Calculated properties

compound	method	ΔHf [eV atom⁻¹]	experimental value
permingeatite (Cu3SbSe4)	PBE0	-0.29	formation enthalpy -178.6 kJ/mol, or -0.2314 eV/atom (298 K, EMF)